DFT results

At the PET-OMat-S (machine-learned potential) level, the (11-20) surface of Sc2SeTe2 in P-6m2 (4.4 Å film) shows a γ$_{surf}$ of 0.46 J/m2.
According to GGA-PBEsol, the (11-20) surface of Ge2SiC in R3m (8.8 Å film) (remark: doubtful: it includes the strain energy of another functional's geometry) has a γ$_{surf}$ of 0.85 J/m2.
According to BLYP, h-WO$_{3}$(11$\bar{2}$0) in P6/mmm (12.3 Å thick) has a γ$_{surf}$ of 1.11 J/m2.
At the PBE+rVV10L level, a (110) slab of Ru-Fe compound RuFe (≈8 Å thick, Ru → Rh substitution at the outermost Ru sites) shows an electronic DOS in a window of about ±0.2 eV centered on the Fermi energy of 1.493 states/eV per atom, an electron spin polarization in an energy window around E$_{F}$ of 11.05 % and a maximum local spin moment of 3.082 Bohr magnetons.